Computed values

With r2SCAN, we obtain for the pyrite-type GeO₂(111) surface an IP of 8.03 eV. Calculations on the KNbO₂(0001) surface (space group P6₃/mmc) with r2SCAN yield an IP of 2.70 eV. Calculations on the Ga₂Ti₂O₇(001) surface (space group C2/m) with r2SCAN yield an IP of 7.70 eV. With r2SCAN, we obtain for the PtTiO₄(100) surface (space group I4₁md) an IP of 6.98 eV. With r2SCAN, we obtain for the GdMnFeO₅(100) surface (space group Pbam) an IP of 5.18 eV. Calculations on the ordered CaMg₀.₅Hg₀.₅S₂(011̄2) surface (space group P3̄m1) with r2SCAN yield an IP of 5.52 eV. Calculations on the wurtzite BeS(112̄0) surface (space group P6₃mc) with r2SCAN yield an IP of 6.77 eV. Calculations on the Cs₃AlSb₂(100) surface (space group P2₁/c) with r²SCAN+rVV10 yield an IP of 1.90 eV.